Simulation summary

BiIrSe (P213) was studied in HSE06, where its calculated E_g equals 1.20 eV.

Within r2SCAN+rVV10, anhydrous magnesium perchlorate (P2_1/c) is found to have a calculated E_g of 6.57 eV.

Within DD-RSH-CAM with spin-orbit coupling, pyroxene-type BiGaO3 is found to have a calculated E_g of 3.71 eV.

Within HSE06, Ag2 K1 Sr1 Te4 (Cc) is found to have a calculated E_g of 0.10 eV.

Within HSE06, Al1 Ga1 O6 Zn3 (R3m) is found to have a calculated E_g of 3.08 eV.

ecandrewsite (zinc metatitanate) was studied in G0W0 with spin-orbit coupling, where its calculated E_g equals 5.17 eV. When it is measured, the band gap is 3.1 eV.

Cr4 Cu1 In1 Te8 (F-43m) was studied in HSE06, where its calculated E_g equals 0.00 eV.

Within r²SCAN, Ag1 F12 Hg6 (R-3) is found to have a calculated E_g of 0.00 eV.

Within r²SCAN, Ga3 S4 (Fd-3m) is found to have a calculated E_g of 0.00 eV.

Pb1 Sm2 Te1 (I4_1/amd) was studied in r2SCAN+rVV10 (remark: 4f levels left out), where its calculated E_g equals 0.00 eV.

Within r²SCAN, YNi3 (R-3m) is found to have a calculated E_g of 0.00 eV.

Au1 Bi1 K2 (Cmcm) was studied in HSE06, where its calculated E_g equals 1.45 eV.